Simulation summary

| Compound | Case | Functional | Remark | Mean length of the stretching bonds [Å] |
|---|---|---|---|---|
| α-cristobalite SiO2(101) with 4.9 single silanols per nm² | band of the Ga-O stretch of OH bonded to Ga (one mode per cell) at the reacting site after the step Ga-O-H* + HfCl4 → Ga-O-HfCl3* + HCl (earlier: GaMe3 binds at O-H and loses Me as CH4, then H2O replaces the grafted group's Me with OH, releasing CH4 (twice)), 1.6 nm² cell | GGA-PBEsol | another conformer than in r2SCAN+rVV10; the product may have lower forms | 1.798 |